Simulation summary

| Crystal | Space group | System | Theory | Remark | Result |
|---|---|---|---|---|---|
| Si | - | $\mathrm{S_{Si}}$–$\mathrm{Sb_{Si}}$ complex, spin-polarized, total moment 0 μB at charge state +1 and 1 μB at charge state 0 | r2SCAN | it has rearranged away from the named sites; depends on the cell's size; from an extrapolated curve; such barriers missed their lab check, and real ones can be far lower | classical capture barrier from the configuration-coordinate curves (electron capture at charge +1) 0.01 eV |
| bixbyite In2O3 | Ia-3 | Co on In's site, on the In site with 6 O neighbours at a mean 2.18 Å, net spin 1 μB at charge +1 and 2 μB at charge 0, in a metastable form at charge 0 | r2SCAN | a lower electronic state was found; the host also self-traps holes; from an extrapolated curve; such barriers missed their lab check, and real ones can be far lower | classical capture barrier from the configuration-coordinate curves (hole capture at charge 0) 0.03 eV |
| monoclinic HfO$_2$ | - | $\mathrm{V_{O}}$–$\mathrm{V_{O}}$ complex, O sites: CN = 4 to Hf, d$_{avg}$ = 2.20 Å, and CN = 3 to Hf, d$_{avg}$ = 2.08 Å, M = 0 μB (q = +2), 1 μB (q = +1), metastable at q = +2 | r2SCAN | the pair isn't bound at some charges; from an extrapolated curve; such barriers missed their lab check, and real ones can be far lower | classical capture barrier from the configuration-coordinate curves (electron capture at charge +2) 0.34 eV |
| beta-Ga2O3 | C2/m | Ca on Ga's site next to a vacancy of Ga, on the Ga site with 4 O neighbours at a mean 1.84 Å and the Ga site with 6 O neighbours at a mean 2.00 Å, net spin 1 μB at charge +1 and 2 μB at charge 0 | HISS | the same atoms are lower as another defect; the spin is unsure; may be a broken-symmetry spin state; the host also self-traps holes; such barriers missed their lab check, and real ones can be far lower | classical capture barrier from the configuration-coordinate curves (hole capture at charge 0) 0.02 eV; Marcus capture barrier (hole capture at charge 0) 0.01 eV |
| corundum (Al$_2$O$_3$) | - | $\mathrm{Sc_{Al}}$ center, spin-polarized, total moment 1 μB at charge state +1 and 0 μB at charge state 0 | DD-r2SCAN | from an extrapolated curve; such barriers missed their lab check, and real ones can be far lower | classical capture barrier from the configuration-coordinate curves (hole capture at charge 0) 0.04 eV; Marcus capture barrier (hole capture at charge 0) 0.05 eV |
| 4H-SiC | - | $\mathrm{Si_{C}}$–$\mathrm{O_{i}}$ complex, quasi-cubic C site, spin moment 1 μB in charge state +1 and 0 μB in charge state 0 | HSE06 | one charge is never the lowest (negative U); from an extrapolated curve; such barriers missed their lab check, and real ones can be far lower | classical capture barrier from the configuration-coordinate curves (hole capture at charge 0) 0.13 eV |
| anatase TiO2 | I41/amd | Fe on Ti's site, net spin 3 μB at charge +1 and 4 μB at charge 0 | HISS | the same atoms are lower as another defect; from an extrapolated curve; such barriers missed their lab check, and real ones can be far lower | classical capture barrier from the configuration-coordinate curves (electron capture at charge +1) 0.93 eV |
| β-Si$_3$N$_4$ | - | $\mathrm{C_{N}}$–$\mathrm{H_{i}}$ complex, N sublattice position coordinated by 3 Si atoms, mean separation 1.73 Å, total spin magnetization 0 μB (charge state +2), 1 μB (charge state +1), metastable state of the +1 defect | HISS | one charge is never the lowest (negative U); the pair isn't bound at some charges; one vibration describes it poorly; such barriers missed their lab check, and real ones can be far lower | classical capture barrier from the configuration-coordinate curves (electron capture at charge +2) 2.46 eV; classical capture barrier from the configuration-coordinate curves (hole capture at charge +1) 0.31 eV |
| GaN | - | $\mathrm{Ta_{i}}$ center, spin-polarized, total moment 0 μB at charge state +3 and 1 μB at charge state +2 | HISS | the same atoms are lower as another defect; such barriers missed their lab check, and real ones can be far lower | classical capture barrier from the configuration-coordinate curves (electron capture at charge +3) 0.44 eV; Marcus capture barrier (electron capture at charge +3) 0.25 eV |
| ordered Hf$_{0.5}$Zr$_{0.5}$O$_2$ | No. 7 | $\mathrm{V_{O}}$–$\mathrm{H_{i}}$ complex, O position, neighbour shell 2 Hf + 1 Zr averaging 2.11 Å, spin moment 0 μB at q = +3, 1 μB at q = +2 | DD-r2SCAN | one charge is never the lowest (negative U); the pair isn't bound at some charges; the host also self-traps holes; such barriers missed their lab check, and real ones can be far lower | classical capture barrier from the configuration-coordinate curves (hole capture at charge +2) 2.05 eV; Marcus capture barrier (hole capture at charge +2) 1.65 eV |
| α-quartz SiO$_2$ | No. 154 | $\mathrm{Mg_{Si}}$–$\mathrm{P_{Si}}$ complex, spin-polarized, total moment 1 μB at charge state 0 and 0 μB at charge state -1 | r2SCAN | from an extrapolated curve; such barriers missed their lab check, and real ones can be far lower | classical capture barrier from the configuration-coordinate curves (hole capture at charge -1) 0.33 eV |
| wurtzite AlN | P63mc | Re on Al's site, net spin 0 μB at charge +4 and 1 μB at charge +3 | DD-r2SCAN | an unsure charge correction; such barriers missed their lab check, and real ones can be far lower | classical capture barrier from the configuration-coordinate curves (hole capture at charge +3) 0.04 eV; Marcus capture barrier (hole capture at charge +3) 0.04 eV |
| tetragonal SrTiO3 | I4/mcm | Ag on Ti's site, net spin 2 μB at charge -1 and 1 μB at charge -2 | r2SCAN | the carrier changes its orbital on the way; depends on the cell's size; may include a distortion of the host itself; from an extrapolated curve; such barriers missed their lab check, and real ones can be far lower | classical capture barrier from the configuration-coordinate curves (electron capture at charge -1) 0.01 eV |